{"formula": "B-for-Ga or B-for-In substitution at the heterointerface of In0.5Ga0.5As on (001)-oriented InP", "case": "1.43×10¹⁴ per cm²", "xc": "r²SCAN", "energy relative to the main interface site (in place of In, in the interior of InP) [eV]": 0.11, "energy relative to the main interface site (in place of In, in the seventh atomic layer of InP) [eV]": 0.10, "energy relative to the main interface site (in place of In, in the third atomic layer of InP) [eV]": 0.00, "energy relative to the main interface site (in place of In, in the first atomic layer of InP) [eV]": 0.02, "energy relative to the main interface site (in place of Ga, in the second atomic layer of In0.5Ga0.5As) [eV]": 0.09, "energy relative to the main interface site (in place of In, in the interior of In0.5Ga0.5As) [eV]": 0.19}
{"formula": "As in place of Ge at the interface of GeO2 on Ge(001)", "case": "1.55×10¹⁴ per cm²", "xc": "r²SCAN", "remark": "a nearly equal site gives another shift; energies inside the oxide are probably several eV too high; an idealized interface; this method failed its lab check", "energy relative to the main interface site (in place of O, in the interior of GeO2) [eV]": 0.48}
{"formula": "Al in place of Si at the interface of Ti3SiC2(0001) on 4H-SiC(0001)", "case": "3.05×10¹⁴ per cm²", "xc": "r²SCAN", "remark": "a lone dopant may differ; an idealized interface; this method failed its lab check on Si and Ge", "energy relative to the main interface site (in place of Si, in the interior of 4H-SiC) [eV]": 0.93, "energy relative to the main interface site (in place of Si, in the fifth atomic layer of 4H-SiC) [eV]": 0.54, "energy relative to the main interface site (in place of Si, in the third atomic layer of 4H-SiC) [eV]": 0.00, "energy relative to the main interface site (in place of Si, in the first atomic layer of 4H-SiC) [eV]": 0.22, "energy relative to the main interface site (in place of Si, in the interior of Ti3SiC2) [eV]": -0.12}
{"formula": "Al in place of Ge or Si at the interface of Ge on Si(110)", "case": "1.59×10¹⁴ per cm²", "xc": "r²SCAN", "energy relative to the main interface site (in place of Ge, in the second atomic layer of Ge) [eV]": 0.00, "energy relative to the main interface site (in place of Ge, in the interior of Ge) [eV]": -0.06}
{"formula": "Ga_Si at the 7-fold CoSi2/Si(001) interface", "case": "1.69×10¹⁴ per cm²", "xc": "r²SCAN", "remark": "another sort of site lies lower; a nearly equal site gives another shift; the contact is strongly strained; an idealized interface; this method failed its lab check", "energy relative to the main interface site (in place of Si, in the interior of Si) [eV]": 0.52, "energy relative to the main interface site (in place of Si, in the seventh atomic layer of Si) [eV]": 0.45, "energy relative to the main interface site (in place of Si, in the third atomic layer of Si) [eV]": 0.10, "energy relative to the main interface site (in place of Si, in the second atomic layer of Si) [eV]": 0.00, "energy relative to the main interface site (in place of Si, in the first atomic layer of Si) [eV]": 0.10, "energy relative to the main interface site (as an interstitial, in the interface) [eV]": -0.39}
{"formula": "Mo substituting for Co at the sevenfold-coordinated CoSi2(001)/Si(001) interface", "case": "1.69×10¹⁴ per cm²", "xc": "r²SCAN", "remark": "another sort of site lies lower; the contact is strongly strained; a lone dopant may differ; an idealized interface; this method failed its lab check", "energy relative to the main interface site (as an interstitial, in the interior of Si) [eV]": 2.21, "energy relative to the main interface site (in place of Co, in the first atomic layer of CoSi2) [eV]": 0.00, "energy relative to the main interface site (in place of Co, in the third atomic layer of CoSi2) [eV]": 0.33, "energy relative to the main interface site (as an interstitial, in the interface) [eV]": -0.07, "energy relative to the main interface site (in place of Co, in the interior of CoSi2) [eV]": 0.88, "energy relative to the main interface site (as an interstitial, in the interior of CoSi2) [eV]": -0.03}
{"formula": "Pd(001)/GaN(0001) interface with Se on the N site", "case": "1.42×10¹⁴ per cm²", "xc": "r²SCAN", "remark": "a lone dopant may differ; an idealized interface; this method failed its lab check on Si and Ge", "energy relative to the main interface site (in place of N, in the interior of GaN) [eV]": 2.40, "energy relative to the main interface site (in place of N, in the sixth atomic layer of GaN) [eV]": 1.81, "energy relative to the main interface site (in place of N, in the fourth atomic layer of GaN) [eV]": 1.34, "energy relative to the main interface site (in place of N, in the second atomic layer of GaN) [eV]": 0.00}
{"formula": "Be-for-Al or Be-for-Ga substitution at the heterointerface of Al0.25Ga0.75N on (0001)-oriented GaN", "case": "2.85×10¹⁴ per cm²", "xc": "HSE06", "energy relative to the main interface site (in place of Ga, in the interior of GaN) [eV]": 0.00, "energy relative to the main interface site (in place of Ga, in the third atomic layer of GaN) [eV]": 0.00, "energy relative to the main interface site (in place of Al, in the second atomic layer of Al0.25Ga0.75N) [eV]": 0.00, "energy relative to the main interface site (in place of Al, in the interior of Al0.25Ga0.75N) [eV]": 0.03}
{"formula": "InAs on (001) GaSb with Se substitution for Sb at the interface", "case": "1.33×10¹⁴ per cm²", "xc": "r²SCAN", "energy relative to the main interface site (in place of Sb, in the interior of GaSb) [eV]": 0.26, "energy relative to the main interface site (in place of Sb, in the seventh atomic layer of GaSb) [eV]": 0.26, "energy relative to the main interface site (in place of Sb, in the third atomic layer of GaSb) [eV]": 0.23, "energy relative to the main interface site (in place of Sb, in the first atomic layer of GaSb) [eV]": 0.00}
{"formula": "Sc-for-Ga or Sc-for-In substitution at the heterointerface of In0.5Ga0.5As on (001)-oriented InP", "case": "1.43×10¹⁴ per cm²", "xc": "r²SCAN", "energy relative to the main interface site (in place of In, in the interior of InP) [eV]": 0.01, "energy relative to the main interface site (in place of In, in the seventh atomic layer of InP) [eV]": 0.01, "energy relative to the main interface site (in place of In, in the third atomic layer of InP) [eV]": 0.00, "energy relative to the main interface site (in place of In, in the first atomic layer of InP) [eV]": 0.10, "energy relative to the main interface site (in place of In, in the interior of In0.5Ga0.5As) [eV]": 0.32, "energy relative to the main interface site (in place of Ga, in the interior of In0.5Ga0.5As) [eV]": 0.17}
{"formula": "Ge/Si(111) heterojunction with Ga on an interfacial Ge or Si site", "case": "1.95×10¹⁴ per cm²", "xc": "r²SCAN", "energy relative to the main interface site (in place of Ge, in the second atomic layer of Ge) [eV]": 0.00, "energy relative to the main interface site (in place of Ge, in the interior of Ge) [eV]": -0.08}
{"formula": "O as an interstitial at the interface of NiSi(001) on Si(001)", "case": "1.12×10¹⁴ per cm²", "xc": "HSE06", "remark": "another sort of site lies lower; the contact is strongly strained; an idealized interface; the same calculation in r2SCAN failed its lab check", "energy relative to the main interface site (as an interstitial, in the interior of Si) [eV]": 0.92, "energy relative to the main interface site (as an interstitial, in the interface) [eV]": 0.00, "energy relative to the main interface site (as an interstitial, in the interior of NiSi) [eV]": 3.09}
{"formula": "zinc occupying Ge or Si lattice sites at the interface of Si0.75Ge0.25 on (001)-oriented silicon", "case": "1.69×10¹⁴ per cm²", "xc": "HSE06", "remark": "the alloy is an ordered stand-in", "energy relative to the main interface site (in place of Si, in the interior of Si) [eV]": 0.32, "energy relative to the main interface site (in place of Si, in the first atomic layer of Si0.75Ge0.25) [eV]": 0.11, "energy relative to the main interface site (in place of Si, in the second atomic layer of Si0.75Ge0.25) [eV]": 0.00, "energy relative to the main interface site (in place of Si, in the interior of Si0.75Ge0.25) [eV]": -0.04}
{"formula": "B segregated at the SiO2/Si(001) interface on the Si site, abrupt interface model", "case": "1.69×10¹⁴ per cm²", "xc": "HSE06", "remark": "energies inside the insulator are largely the cost of charging the slab; an idealized interface; this method failed its lab check", "energy relative to the main interface site (in place of Si, in the interior of Si) [eV]": 0.25, "energy relative to the main interface site (in place of Si, in the second atomic layer of Si) [eV]": 0.00}
{"formula": "interfacial germanium impurity on silicon lattice sites, NiSi(101) on Si(111)", "case": "1.95×10¹⁴ per cm²", "xc": "HSE06", "remark": "an idealized interface; the same calculation in r2SCAN failed its lab check", "energy relative to the main interface site (in place of Si, in the interior of Si) [eV]": 0.04, "energy relative to the main interface site (in place of Si, in the third atomic layer of Si) [eV]": 0.02, "energy relative to the main interface site (in place of Si, in the second atomic layer of Si) [eV]": 0.00, "energy relative to the main interface site (in place of Si, in the first atomic layer of Si) [eV]": 0.00, "energy relative to the main interface site (in place of Si, in the interior of NiSi) [eV]": 0.40}
{"formula": "Cd-for-Al or Cd-for-Ga substitution at the heterointerface of Al0.25Ga0.75N on (0001)-oriented GaN", "case": "2.85×10¹⁴ per cm²", "xc": "r²SCAN", "energy relative to the main interface site (in place of Ga, in the interior of Al0.25Ga0.75N) [eV]": 0.01}
{"formula": "boron replacing germanium or silicon at the interface between the Ge layer and the Si0.25Ge0.75(001) substrate", "case": "1.59×10¹⁴ per cm²", "xc": "HSE06", "remark": "the alloy is an ordered stand-in", "energy relative to the main interface site (in place of Si, in the interior of Si0.25Ge0.75) [eV]": 0.09, "energy relative to the main interface site (in place of Ge, in the first atomic layer of Si0.25Ge0.75) [eV]": 0.02, "energy relative to the main interface site (in place of Ge, in the second atomic layer of Ge) [eV]": 0.00, "energy relative to the main interface site (in place of Ge, in the interior of Ge) [eV]": -0.02}
{"formula": "In-for-Al or In-for-Ga substitution at the heterointerface of Al0.5Ga0.5As on (001)-oriented GaAs", "case": "1.56×10¹⁴ per cm²", "xc": "HSE06", "energy relative to the main interface site (in place of Ga, in the interior of GaAs) [eV]": 0.04, "energy relative to the main interface site (in place of Ga, in the second atomic layer of GaAs) [eV]": 0.03, "energy relative to the main interface site (in place of Ga, in the first atomic layer of Al0.5Ga0.5As) [eV]": 0.00, "energy relative to the main interface site (in place of Ga, in the interior of Al0.5Ga0.5As) [eV]": -0.02}
{"formula": "Ga-for-Al or Ga-for-In substitution at the heterointerface of In0.5Al0.5As on (001)-oriented InP", "case": "1.43×10¹⁴ per cm²", "xc": "r²SCAN", "energy relative to the main interface site (in place of In, in the interior of In0.5Al0.5As) [eV]": 0.07}
{"formula": "Fe-for-Al or Fe-for-Ga substitution at the heterointerface of Al0.5Ga0.5As on (001)-oriented GaAs", "case": "1.56×10¹⁴ per cm²", "xc": "r²SCAN", "energy relative to the main interface site (in place of Ga, in the interior of GaAs) [eV]": 0.00, "energy relative to the main interface site (in place of Ga, in the eighth atomic layer of GaAs) [eV]": 0.00, "energy relative to the main interface site (in place of Ga, in the fourth atomic layer of GaAs) [eV]": 0.00, "energy relative to the main interface site (in place of Ga, in the second atomic layer of GaAs) [eV]": 0.01, "energy relative to the main interface site (in place of Al, in the first atomic layer of Al0.5Ga0.5As) [eV]": 0.01, "energy relative to the main interface site (in place of Ga, in the first atomic layer of Al0.5Ga0.5As) [eV]": 0.00}
{"formula": "interstitial fluorine at the C54 TiSi2(311)/Si(111) interface", "case": "1.3×10¹⁴ per cm²", "xc": "r²SCAN", "remark": "another sort of site lies lower; the contact is strongly strained; an idealized interface; this method failed its lab check", "energy relative to the main interface site (as an interstitial, in the interior of Si) [eV]": 1.37, "energy relative to the main interface site (in place of Si, in the second atomic layer of Si) [eV]": -0.13, "energy relative to the main interface site (as an interstitial, in the interface) [eV]": 0.00, "energy relative to the main interface site (in place of Si, in the interior of C54-TiSi2) [eV]": 1.93, "energy relative to the main interface site (as an interstitial, in the interior of C54-TiSi2) [eV]": 2.09}
{"formula": "interstitially incorporated Fe at the SiO2/Si(001) boundary, abrupt interface structure", "case": "1.69×10¹⁴ per cm²", "xc": "r²SCAN", "remark": "energies inside the oxide are probably several eV too high; an idealized interface; this method failed its lab check", "energy relative to the main interface site (as an interstitial, in the interior of Si) [eV]": -0.18, "energy relative to the main interface site (as an interstitial, in the interface) [eV]": 0.00, "energy relative to the main interface site (in place of O, in the interior of SiO2) [eV]": 2.45, "energy relative to the main interface site (as an interstitial, in the interior of SiO2) [eV]": 2.66}
{"formula": "InP(001) contacted by Au(001), with hydrogen in an interstitial site at the interface", "case": "1.43×10¹⁴ per cm²", "xc": "r²SCAN", "remark": "an idealized interface; this method failed its lab check on Si and Ge", "energy relative to the main interface site (as an interstitial, in the interior of InP) [eV]": 1.39, "energy relative to the main interface site (as an interstitial, in the interface) [eV]": 0.00, "energy relative to the main interface site (in place of Au, in the interior of Au) [eV]": 0.70, "energy relative to the main interface site (as an interstitial, in the interior of Au) [eV]": 0.62}
{"formula": "Si(110)/CoSi2(110) heterointerface with B atoms occupying Si sites", "case": "1.59×10¹⁴ per cm²", "xc": "HSE06", "remark": "another sort of site lies lower; the contact is strongly strained; an idealized interface; the same calculation in r2SCAN failed its lab check", "energy relative to the main interface site (in place of Si, in the interior of Si) [eV]": 0.74, "energy relative to the main interface site (in place of Si, in the third atomic layer of Si) [eV]": 0.25, "energy relative to the main interface site (in place of Si, in the second atomic layer of Si) [eV]": 0.00, "energy relative to the main interface site (in place of Si, in the first atomic layer of Si) [eV]": 0.11, "energy relative to the main interface site (in place of Si, in the interior of CoSi2) [eV]": 1.43}